Simulation summary

## α-Al$_{2}$O$_{3}$(0001) hydroxylated to 15.3 bridging OH/nm², reaction O-GaEt2* + H2O → O-GaEt(OH)* + C2H6 (co-reactant's ligand exchange; following O-H* + GaEt3 → O-GaEt2* + C2H6; the grafted Ga is bonded to one O and one OH of the surface), 1.37 nm² supercell
RPBE//r2SCAN+rVV10 results
remark: not checked against measurements
reaction energy (from the separated reactants to the separated products): -1.41 eV
reaction energy (from the separated reactants to the adsorbed products, before desorption): -1.22 eV
desorption energy of the gaseous product: -0.19 eV

## amorphous In-Zn oxide (In:Zn = 1:1), O atom (of a hydroxyl; neighbours Zn at 2.18 Å (which has 5 O), In at 2.24 Å (5 O), In at 2.25 Å (5 O); H at 0.986 Å; 0.99 Å from the defect) at interstitial H (charge +1; as a hydroxyl; nearest metals Zn at 2.3 Å, Zn at 2.3 Å, Zn at 2.6 Å, In at 2.6 Å and In at 2.8 Å)
HSE06 on r2SCAN geometries results
remark: such values missed their lab check; a learned potential made the glass
quadrupole coupling C_Q of ¹⁷O: -4.46 MHz
field-gradient asymmetry η: 0.69

## α-cristobalite SiO$_{2}$(101) surface with 4.9 single silanol groups per nm², C atom (in C2H6OSSb; bonded to 3 H and C) of the adsorbed product of the step O-Sb(OEt)2* + H2S → O-Sb(OEt)(SH)* + EtOH (earlier: Sb(OEt)3 binds at O-H and loses OEt as EtOH), coverage = 0.61/nm2
r2SCAN on r2SCAN+rVV10 geometries results
remark: the product may have lower forms; less sure, as electrons probably drifted into a level that the hole pulls down
Bader charge of C (with the core hole, counting its charge): -1.08 e
adsorbate's gain of Bader electrons with the core hole (which overstates the charge transfer): 0.06

## bilayer of boron phosphide on WSSe (S-W-Se from the bottom) in AbA Ba stacking, atomic planes listed from the bottom, A/B/C for anions, layers strained to share one in-plane unit cell
rev-vdW-DF2 results
remark: not checked against measurements; sensitive to the choice of valence shells
interlayer spacing between the facing atomic planes: 3.544 Å

## amorphous oxide with a metal composition of In:Ga:Zn = 3:2:1, O atom (bonded to 2 In and 1 Ga; 3.86 Å from the defect) at interstitial H (charge -1; as H on metal; nearest metals Zn at 1.7 Å, In at 2.0 Å, Ga at 3.0 Å, In at 3.3 Å and Zn at 3.4 Å)
r2SCAN results
remark: such values missed their lab check; a learned potential made the glass; usually not the lowest form at this charge; includes a lasting rearrangement of the glass
quadrupole coupling C_Q of ¹⁷O: 4.79 MHz
field-gradient asymmetry η: 0.58

## Si(110) terminated with one H per outermost Si atom, etch step (*Si)(*SiH)2SiI + I(g) → (*SiH)2SiI2 + *Si• (I• breaking the Si-Si back bond), 1.25 nm² surface cell
rev-vdW-DF2//r2SCAN+rVV10 results
remark: not checked against measurements; without the halogen atom's spin-orbit coupling
adsorption energy before reaction (negative if bound): -0.61 eV
reaction energy (from the separated reactants to the product): -0.40 eV

## ordered ZnSe$_{0.25}$S$_{0.75}$ (space group P$\bar{4}$3m), arsenic replacing zinc ($\mathrm{As_{Zn}}$), ordered alloy
r2SCAN with HSE06 band edges results
remark: a charge may not be stable; the host's gap may be too narrow
transition level above valence band (+2/+1): 0.21 eV
transition level below conduction band (+2/+1): 2.83 eV

## an extra Co atom in amorphous SiO2 of ordinary density, built by bond switching, charge +1, Fermi level at mid-gap, mean over cells' lowest sites
PBEsol on r2SCAN geometries results
remark: not checked against measurements; the glass is a bond-switching model
solution energy (against bulk Co): 3.46 eV
solution energy (against a free Co atom): -2.36 eV

## amorphous oxide with a metal composition of In:Ga:Zn = 4:1:1, In atom (bonded to 6 O at 2.11 to 2.54 Å), defect-free, melt-quenched sample 7
r2SCAN with semicore states results
remark: such values missed their lab check, which had only other elements; a learned potential made the glass
quadrupole coupling C_Q of ¹¹⁵In: 184 MHz

## gaseous AlMe2(iBu), name: isobutyldimethylaluminium
G0W0@ωB97X-D3(BJ)//ωB97X-D3(BJ) results
binding energy of occupied level 1 (counted from the highest, with levels of like energy grouped): 9.4 eV

## 4H-SiC, beryllium replacing silicon adjacent to magnesium replacing silicon ($\mathrm{Be_{Si}}$–$\mathrm{Mg_{Si}}$), 4H polytype, charge -2, on the Si site with 4 C at 1.88 to 1.89 Å, atom: Be with 4 C at 1.77 to 2.11 Å, part of the defect
r2SCAN ΔSCF results
remark: such values missed their lab check, which had only other elements; the ground state's spin is unsure
core-level Be 1s binding-energy shift (relative to Be on Si's site at charge -2): 0.22 eV

## gaseous CoF(iPr-amd), name: (N,N'-diisopropylacetamidinato)fluorocobalt
PBE0-D3(BJ)//ωB97X-D3(BJ) results
remark: not checked against measurements
vertical electron affinity: 0.31 eV
adiabatic electron affinity: 0.67 eV
anion vertical detachment energy: 1.30 eV

## Cu (space group Fm$\bar{3}$m), foreign Pd atom on the (111) crystal face, stepped (557) surface, unreconstructed, close-packed {100}-faceted steps, 12.4 Å terraces, atomic Pd adsorbed at hcp terrace sites 7.6 Å apart parallel to the step
PBEsol results
remark: not checked against measurements; on a coarse k-mesh
energy above its best site as an adatom on the terrace: 0.07 eV

## wurtzite GaN (space group P63mc), P on N's site next to a vacancy of N, net spin 1 μB at charge 0 and 0 μB at charge -1
HISS results
remark: such values missed their lab check
relaxation energy (charge 0, from the geometry of charge -1): 0.79 eV
Huang Rhys factor (charge 0, from the geometry of charge -1): 26
effective phonon energy (charge 0, along the 0/-1 configuration coordinate): 26 meV
relaxation energy (charge -1, from the geometry of charge 0): 0.80 eV
Huang Rhys factor (charge -1, from the geometry of charge 0): 24
effective phonon energy (charge -1, along the 0/-1 configuration coordinate): 29 meV

## 4-atom iron cluster on the bare (110) surface of rutile TiO$_{2}$, putative global minimum, unreacted with the surface
HSE06+D3(BJ)//r2SCAN+rVV10 results
remark: the same calculation in r2SCAN+rVV10 missed its lab check; the program warned about an electronic state; depends on the slab's thickness
binding energy per atom against isolated adatoms (positive if bound): 0.29 eV
binding energy per atom against free atoms (positive if bound): 2.34 eV
energy to split into adsorbed clusters of 2 and 2 atoms: -0.64 eV

## ordered Hf$_{0.5}$Zr$_{0.5}$O$_{2}$ (space group Pc), strontium replacing hafnium adjacent to tungsten replacing hafnium ($\mathrm{Sr_{Hf}}$–$\mathrm{W_{Hf}}$), polar orthorhombic phase, Hf and Zr in alternate (001) planes, charge 0, atom: W with 7 O at 1.79 to 2.24 Å, part of the defect
r2SCAN ΔSCF results
remark: such values missed their lab check, which had only other elements
core-level W 4f binding-energy shift (relative to W on Hf's site at charge +2): -0.33 eV
initial-state part of the W 4f shift (relative to W on Hf's site at charge +2): -0.38 eV
final-state (screening) part of the W 4f shift (relative to W on Hf's site at charge +2): 0.05 eV

## pristine Ti(0001), ordered monolayer of the amine C10H6F17N (R-NH2 → RNH2*, R = 1H,1H,2H,2H-perfluorodecyl), 2.25 × 10¹⁴ molecules/cm², 1 per cell
BEEF-vdW on rev-vdW-DF2 geometries results
remark: this kind of calculation missed its lab check; r2SCAN+rVV10's magnetism here may be an artefact; such changes were mostly too negative; without spin, though the layer may be magnetic
change in work function on coating: -0.96 eV

## a Si dangling bond (backed by two Si and one Ge) near the interface of HfO2/SiO2 on Si0.75Ge0.25(001) strained to Si, 0.4 Å into the Si0.75Ge0.25 from interface 1, the upper (001) face of Si0.75Ge0.25 against SiO2, total charge 0, reaction: Si• + HCl → Si-Cl + H
RPBE results
remark: one path at one site in one model; an end point may not be fully relaxed; not checked against measurements
reaction energy from separated reactants to separated products: 0.87 eV

## OH⁻ attack on a Si(OH)$_{3}$-Ge(SiH$_{3}$)$_{3}$ cluster representing SiGe with Si–Ge bond rupture in aqueous medium, 3 additional explicit H₂O, etchant at 1 mol L⁻¹, associative reaction path
ωB97M-V/C-PCM//B3LYP-D4 results
remark: this method missed its lab check; in ωB97M-V/SMD it lies below a neighboring minimum, so is no barrier from that side
Gibbs energy of the second transition state relative to the separated reactants (Si-Ge breaks, 25 °C): -11.1 kJ/mol

## ZnInGaO4 (space group R3m), Nb on In's site, ordered model, charge +2, no free-carrier scattering, 1e20 defects/cm³
HSE06 (partly with r2SCAN force constants) + T-matrix and Boltzmann transport results
remark: the same calculation in r2SCAN missed its lab check on dopants that give free carriers; the defect's scattering is probably a little low; the change in the bonds probably reaches beyond the atoms calculated; the real, disordered material conducts heat much less well
mean phonon-defect scattering rate (1 THz): 0.39 ns⁻¹
mean phonon-defect scattering rate (1.5 THz): 2.9 ns⁻¹

## solid Eu(C4H14NSi2)3(thf)2 (C4H14NSi2 has SMILES C[SiH](C)[N-][SiH](C)C), molecular crystal, sp. gr. P21/c, Z(primitive) = 4
rev-vdW-DF2 results
remark: this method missed its lab check on differences between like compounds; this functional's sublimation energies depend on the pseudopotentials
static sublimation energy (no vibrations): 172.4 kJ/mol
sublimation enthalpy at 298 K (estimated as the static energy minus 2RT): 167.4 kJ/mol
energy to separate the crystal into unrelaxed molecules: 179.1 kJ/mol
energy change of a free molecule on relaxing from its shape in the crystal: -6.7 kJ/mol

## beta-Si$_{3}$N$_{4}$, silicon-on-nitrogen antisite defect adjacent to titanium replacing silicon ($\mathrm{Si_{N}}$–$\mathrm{Ti_{Si}}$), global-minimum configuration found for each charge state
DD-r2SCAN results
remark: the spin is unsure; the supercell may bias an open shell's anisotropy; not checked against measurements
slope of the formation energy with tensile biaxial strain in the (001) plane (charge +2, Fermi level at the valence band top): -185 meV/%
slope of the formation energy with tensile strain under uniaxial stress along [100] (charge +2, Fermi level at the valence band top, minimum over orientations): -113 meV/%
slope of the formation energy with tensile strain under uniaxial stress along [100] (charge +2, Fermi level at the valence band top, maximum over orientations): 63 meV/%

## C vacancy with added 3 H near the interface of nitrided SiO2 on the polar faces of 4H-SiC, d = 3.8 Å into 4H-SiC, interface 1, 4H-SiC (0001) (Si face)/nitrided SiO$_{2}$
TASK results
remark: one site in one model; one charge is only metastable; the same calculation in HSE06 missed its lab check
transition level above valence band of 4H-SiC (+3/+1): -0.29 eV
transition level above valence band of 4H-SiC (+2/+1): -1.44 eV

## WC (space group P$\bar{6}$m2), WC-type, [0001] tension under a constant hydrostatic tensile stress of 2 GPa, other stress components relaxed, stress and strain relative to the hydrostatic state
RPBE results
remark: not checked against measurements; in r2SCAN an instability sets in before the peak
ideal tensile strength (first peak of the true stress): 99.0 GPa
engineering tensile strain at the peak stress: 27.5 %